With DFT (PBEsol), we obtain for a TiMnRhGe(110) slab (space group F-43m) (10.5 Å film) a surface energy γ of 2.19 J m⁻². With MACE-MPA-0 (machine-learned potential), we obtain for arsenic on the nitrogen site (site 2 of 2) in MgSc3N (space group P1) (1 in 6) an energy of substitution of 2.60 eV. Calculations on a Ti2NbIn(001) slab (space group Cmcm) (4.7 Å film) with DFT (PBEsol) (remark: doubtful: the cells may differ in a second way, such as a distortion that only some of them made, so their differences needn't come from the stated change) yield a work function φ of 4.43 eV. With DFT (PBEsol), we obtain for a Sc3Si(010) slab (space group Pnma) (12.6 Å film) a surface energy γ of 1.51 J m⁻². Calculations on Sc4PdNi2Cu (space group R-3m) with HSE06 hybrid DFT yield a density of electronic states g(E) within roughly 0.4 eV on either side of the Fermi level of 0.502 states/eV per atom. Calculations on a Nb2RhAl3(10-10) slab (space group P63/mmc) (9.0 Å film) with HSE12 yield a work function φ of 3.86 eV. With AM05, we obtain for HfNbTi2O8 (space group Cmmm) a density of electronic states g(E) within roughly 0.4 eV on either side of the Fermi level of 0.520 states/eV per atom and a largest on-site spin moment of 0.015 Bohr magnetons. Calculations on Ag8Sn3 (space group C2/m) with HISS yield a density of electronic states g(E) within roughly 0.4 eV on either side of the Fermi level of 0.247 states/eV per atom. With HSE06 hybrid DFT, we obtain for Rh4InSn6 (space group I-42m) a density of electronic states g(E) within roughly 0.4 eV on either side of the Fermi level of 0.301 states/eV per atom. With r2SCAN meta-GGA, we obtain for Y3PdAl5 (space group P-62m) a lattice parameter along the a axis of 6.992 Å, a c-axis lattice parameter of 4.382 Å, a volumetric mass density of 4.547 g/cm³, a ⟨d_NN⟩ of 2.792 Å and a minimum interatomic distance of 2.731 Å. Calculations on a BeCu2Br4(100) slab (space group I-42m) (11.2 Å film) with HSE06 hybrid DFT yield a ⟨d_NN⟩ of 2.251 Å, an extent of the slab's atomic coordinates along the surface normal of 11.37 Å and a minimum interatomic distance of 2.136 Å. Calculations on a LiLa2ReO6(010) slab (space group P21/c) (8.5 Å film) with r2SCAN+rVV10 (remark: doubtful: it includes the strain energy of another functional's geometry) yield a surface energy γ of 1.39 J m⁻². Calculations on ordered Si0.75Ge0.25O2 (space group P21212) with HSE06 hybrid DFT yield a theoretical E_gap of 6.92 eV. Calculations on a lithium zirconium oxide(010) slab (space group Cmmm) (9.5 Å film) with SevenNet-0+D3(BJ) (machine-learned potential) yield a surface energy γ of 0.91 J m⁻². With AM05, we obtain for Sb substituting for Fe in FeB (space group Cmcm) (1 in 12) a density of electronic states g(E) within roughly 0.4 eV on either side of the Fermi level of 0.785 states/eV per atom, a near-E_F spin polarization of -45.17 %, a net magnetic moment of the simulation cell (spin only) of 13.74 Bohr magnetons and a largest on-site spin moment of 1.573 Bohr magnetons. Calculations on Pb2Sn6Se5S3 (space group Cm) with r2SCANh yield a theoretical E_gap of 1.04 eV.